CCSD(T)//PBE0-D3(BJ) gives the gas-phase reaction AlBr3 → AlBr2 + Br (remark: not checked against measurements) a reaction enthalpy at 298 K of 408.6 kJ/mol.